Computed values

According to harmonic transition-state theory on optB88-vdW//rev-vdW-DF2, the elementary step H2O* + * → OH* + H* on RuAl(100) with Al termination (remark: the same calculation in rev-vdW-DF2 missed its lab check on barriers) has a 200 °C forward rate constant, log10(k/s⁻¹) of 9.8, a 300 °C forward rate constant, log10(k/s⁻¹) of 10.3, a 400 °C forward rate constant, log10(k/s⁻¹) of 10.6, a log10 of the reverse rate coefficient in s⁻¹ per surface site at 300 °C, for unit coverages of the reacting species of 0.2 and a log10 of the reaction probability per gas-surface collision at 300 °C of -0.4.
At the harmonic transition-state theory on RPBE//rev-vdW-DF2 level, the elementary step SiCl3I* + * → SiCl2I* + Cl* on tetragonal MoSi2(112) with Si termination shows a log10 of the reverse rate coefficient in s⁻¹ per surface site at 300 °C, for unit coverages of the reacting species of -5.8 and a log10 of the reaction probability per gas-surface collision at 300 °C of -12.5.
According to r²SCAN with half a core hole, an O atom (neighbours Ga at 1.88 Å (which has 4 O), Ga at 1.92 Å (3 O), Zn at 1.98 Å (4 O), Zn at 2.19 Å (4 O); 2.12 Å from the defect) at an O vacancy (charge 0; the missing O was bonded to 1 In, 1 Ga and 1 Zn; nearest metals Ga at 1.5 Å, Zn at 1.8 Å, In at 1.8 Å, In at 3.4 Å and Zn at 3.4 Å) in a-InGaZnO4 model prepared by cooling at 3 K/ps (remark: such values missed their lab check; a learned potential made the glass) has an O K-edge absorption onset shift relative to the same atom without the defect of -0.93 eV and a ΔE_centroid (O K-edge XAS, relative to the same atom without the defect) of -0.53 eV.
At the HSE06 level, a Zn substitutional on Ga in GaAl7N8 (Cm) (an ordered alloy) (remark: a lower state may be missing; a further charge may be stable; not checked against measurements) shows a maximum stable charge state, q_max of 1 e and a lowest stable net charge of -1 e.
According to DD-PBE0 on HSE06 geometries, B on Si's site next to P on Si's site in alpha-quartz SiO2 (P3221) (charge -1, spin 1/2, about C1 symmetry, nucleus: O with 1 P at 1.61 Å and 1 Si at 1.62 Å, 1.61 Å from the atom with the most spin, the lower in isotropic coupling's size of 2 such) (remark: this charge is never the stable one) has an isotropic part of the ¹⁷O hyperfine tensor of -17.6 MHz, a ¹⁷O dipolar hyperfine coupling T (A∥ = a_iso + 2T) of -3.26 MHz, a quadrupolar coupling constant χ of oxygen-17 of -7.96 MHz and a Voronoi atomic spin population ρ of 0.019 electrons.
At the PBEsol level, P42/nmc-phase Hf0.5Zr0.5O2 whose cation sites are 3.12% Zn and whose O sites are 1.56% vacant, the vacancies compensating the dopant (clamped to the polar phase's (001) plane at 0% biaxial strain, in its own lowest orientation, one quasi-random Zr16Hf15ZnO63 cell) (remark: not checked against measurements) shows a minimum pseudocubic lattice parameter of 5.033 Å, an intermediate pseudocubic lattice parameter of 5.062 Å and a longest cell edge in the pseudocubic setting of 5.236 Å.
According to HSE06, antisite Si on the C sublattice in 4H-SiC (4H polytype, charge +1, spin 1/2, on the quasi-cubic site of C, about C1 symmetry, nucleus: Si with 4 C at 1.88 to 1.91 Å, 4.8 Å from the atom with the most spin) has a Voronoi atomic spin population ρ of 0.016 electrons, an atomic s spin population ρ_s (PAW sphere) of -0.001 electrons, a local p-channel spin population (PAW-sphere projection) of 0.009 electrons and a d-projected spin magnetization within the atom's PAW sphere of 0.007 electrons.
According to r2SCAN, an O atom (bonded to 3 Ga at 1.86 to 1.91 Å) (the higher in coupling of 2 such) in amorphous-phase Ga2O3 (defect-free, quenched sample 2) (remark: such values missed their lab check; a learned potential made the glass) has an electric quadrupole coupling constant C_Q of the O-17 nucleus of 6.01 MHz and an asymmetry parameter η of the electric field gradient tensor of 0.23.
According to r²SCAN + Boltzmann transport with a constant mean free path, LaI2 (I4/mmm) (r2SCAN structure) (remark: not checked against measurements; without dispersion, so weakly bound layers or chains may lie too far apart) has a Δρ_⊥/ρ_0 (orbital, averaged over three axes, Bλ = 100 T·nm) of 0.27 %, a Δρ_⊥/ρ_0 (orbital, averaged over three axes, Bλ = 1000 T·nm) of 17 %, a longitudinal orbital MR ratio [ρ(B) − ρ(0)]/ρ(0) at Bℓ = 100 T nm, three-axis mean of 0.29 % and a longitudinal orbital MR ratio [ρ(B) − ρ(0)]/ρ(0) at Bℓ = 1000 T nm, three-axis mean of 17 %.
At the rev-vdW-DF2 level, the O/Rh(111) penetration TS (1.8 O atoms/nm², between its most stable site up to 2.15 Å deep and that 2.15 to 4.3 Å deep) shows a z(O) − z(top atoms of clean surface) of -1.94 Å, an O–Rh nearest-neighbour distance of 1.90 Å and a Bader effective charge of O of -0.79 e.
At the r2SCAN level, a Ga atom (bonded to 5 O; 3.55 Å from the defect) at interstitial H (charge -1; as a hydroxyl; nearest metals Ga at 2.6 Å, Zn at 2.7 Å, Ga at 3.1 Å, Ga at 3.2 Å and Ga at 3.3 Å) in amorphous ternary oxide containing gallium and zinc in a mole ratio of 5 to 1 (remark: not checked against measurements; a learned potential made the glass; metals trap two of the electrons, and in HSE06 such forms are almost never as stable as charge +1; includes a lasting rearrangement of the glass; without the cell's charged background, about 0.2 eV higher per unit of positive charge; with the core hole its sign may differ) shows an initial-state ΔBE(Ga 1s) vs. the Ga mean in the defect-free film of 0.35 eV and a change in the atom's initial-state Ga 1s binding energy on introducing the defect of -0.17 eV.
According to rev-vdW-DF2, CHNH2 on Ni-terminated δ-Ni2Si(100), indexed with b < a < c has a net QTAIM charge on the adsorbate of -0.58 e, a work function change upon adsorption at one adsorbate per 1.05 nm² of -0.84 eV and an upper end of the adsorbate's harmonic vibrational spectrum of 3456 1/cm.
At the scalar-relativistic ωB97M-V level, a two-atom system of uncharged B and Hf in free space (lowest electronic state found, relative to the separate atoms) (remark: not checked against measurements; lacks spin-orbit coupling, which matters here) shows a pair potential V(r) at r = 1.3 Å of 8.123 eV, a pair potential V(r) at r = 1.4 Å of 4.403 eV, a pair potential V(r) at r = 1.5 Å of 2.017 eV, a pair potential V(r) at r = 1.6 Å of 0.376 eV and a pair potential V(r) at r = 1.8 Å of -1.485 eV.
According to r²SCAN+rVV10, an isolated slab with 6 metal-atom layers built from bulk P21/c HfO2 in the (001) orientation (at -1.5% biaxial strain, bare) (remark: not checked against measurements) has a bulk in-plane stress parallel to the 5.01 Å cell axis at the film's strain (negative if compressive) of -6.72 GPa, an in-plane stress σ orthogonal to the 5.01 Å cell vector (bulk reference at the same strain, + tensile, − compressive) of -7.50 GPa, a σ_12 magnitude for bulk material strained to match the film (axis 1 along the 5.01 Å cell edge, axis 2 in-plane) of 0.00 GPa, a σ_surf along the 5.01 Å cell vector (tension-positive convention) of 3.51 N/m, a surface stress perpendicular to the 5.01 Å cell edge (tensile positive) of 5.98 N/m and an absolute value of the shear surface stress τ_xy with x parallel to the 5.01 Å lattice vector of 5.63 N/m.
According to r²SCAN-D4//ωB97X-D3(BJ), the gas-phase dissociative ionization e⁻ + SnMe3Et → SnMe2Et⁺ + CH3 + 2 e⁻ (remark: not checked against measurements) has a 0 K thermochemical threshold energy of 9.01 eV.
According to r²SCAN+rVV10, the reaction N-H* + Ru(C6H6)(chd) → N-Ru(chd)(C6H6·H)* (Ru(C6H6)(chd) = (benzene)(1,3-cyclohexadiene)ruthenium) on AlN(0001) surface terminated by NH2 on three quarters of the top Al and by NH3 on the remaining quarter (1.00 nm² cell) (remark: this method missed its lab check on barriers; a higher saddle may lie on the way; a lower path may exist; the polar slab has an unscreened field) has an energy barrier with respect to the adsorbed state of 3.48 eV and a ΔE‡ relative to the separated reactants of 2.85 eV.
According to PBEsol on rescaled r²SCAN geometries, an isolated 1.79 nm thick (100) slab of NiSi (Pnma) (28 atomic layers, both faces Si-terminated and cut 0.87 Å above the next Ni layer, 300 K, current along [010]) (remark: not checked against measurements) has a G_ball/W (ΔE_F = -0.2 eV) of 12.8 G₀/nm, a G_ball/W (ΔE_F = -0.1 eV) of 13.2 G₀/nm, a G_ball/W (ΔE_F = +0.1 eV) of 11.7 G₀/nm and a G_ball/W (ΔE_F = +0.2 eV) of 10.7 G₀/nm.
According to r²SCAN+rVV10, the reaction Si-H + NH3 → Si-NH2 + H2 of one molecule with one Si-H bond in Si44N62H26 supercell representing amorphous SiN:H with 20 at% H (at one 1.46 Å bond picked as typical, with the attacked Si bonded to 1 H and 3 N, and the leaving H to 1 Si) (remark: not checked against measurements; the glass is a bond-switching model) has an insertion energy of the intact molecule from the gas phase to a site beside the bond in the empty glass of -0.77 eV.
According to r²SCAN+rVV10//rev-vdW-DF2, MoF4 adsorbed on Mo(110) precovered with 23.2 B per nm² (1.12 nm² cell) (remark: the same calculation in rev-vdW-DF2 missed its lab check on clean surfaces; an adsorbed state may be short-lived; a ligand has nearly left the adsorbed molecule) has a surface binding energy of the adsorbate, E_b (negative if bound) of -3.19 eV and an adsorption energy difference from the bare surface (positive if weaker) of 1.31 eV.
According to r²SCAN+rVV10//rev-vdW-DF2, the reaction AlH(CH3)2Cl* → AlH(CH3)2* + Cl* on Al-terminated Al3Ta(110) (remark: this method puts whole depositions too far uphill) has a reaction energy with each species adsorbed separately of -0.30 eV.
According to HSE06-D3(BJ)//r²SCAN+rVV10, the reaction Ge2H6(g) → Ge2H5* + H* (dissociative adsorption) at two bonded surface atoms (bare Si and bare Si) on otherwise hydrogen-terminated Si(110) surface (1.25 nm² cell) (remark: r2SCAN+rVV10 missed its lab check on barriers; other bonds change too; the product isn't quite the equation's) has a reverse activation barrier E_a(rev) of 1.24 eV.
According to r2SCAN, Ti at the coincidence interface of Rh(111) with N-terminated TiN(111) (one solute atom per 1.00 nm², matched at 16:13 surface cells, rotated by 13.9°, TiN strained by -0.4% and -0.4%) (remark: this method missed its lab check; an idealized interface, with no sites tried inside the TiN; the host has moments that may be an artifact) has a Rice-Wang change in cleavage work per impurity atom (negative when embrittling), impurity left on the TiN side of the cleaved interface of -0.03 eV and a segregation-induced change in W_sep per unit area (solute staying on the TiN fracture surface) of 0.00 J m-2.
At the PW6B95-D3(BJ)//ωB97X-D3(BJ) level, the product complex of the vapor-phase ligand redistribution Ga(C2H5)3 + AlCl3 → Ga(C2H5)2Cl + Al(C2H5)Cl2 (singlet) (remark: not checked against measurements) shows a ΔH_298 with respect to the isolated reactants of -152.6 kJ mol⁻¹.
At the transition-state theory on ωB97M-V//r²SCAN+rVV10 level, the reaction OH* + Hacac → acac* + H2O (Hacac = acetylacetone (enol)) on amorphous Al2O3 surface with an OH density of 7.2 nm⁻² (1.11 nm² cell, gas at 10 Pa) (remark: r2SCAN+rVV10 missed its lab check on sticking probabilities; one patch of a glass that a learned potential made; other bonds change too; the slab has a lower form) shows a log10 of the net rate per site in s⁻¹ at 150 °C, ignoring competing reactions of 3.9, a log10 of the net rate per site in s⁻¹ at 250 °C, ignoring competing reactions of 4.3, a log10 of the net rate per site in s⁻¹ at 350 °C, ignoring competing reactions of 4.1 and a log10 of the net rate per site in s⁻¹ at 450 °C, ignoring competing reactions of 3.7.